First-principles data

According to hybrid DFT (HSE06), the (100) surface of Fe3Pt (I4/mmm) (9.1 Å film) has a calculated band gap of 0.0 eV.
At the hybrid DFT (HSE06) level, a neutral Sr-on-Pt antisite (4-fold site) in strontium platinum palladium silicide Sr₂Pt₃PdSi₄ (P4̄m2) (30 atoms per supercell, pure elements as reference) (remark: doubtful: it includes the strain energy of another functional's geometry) shows a defect formation energy of 3.4 eV.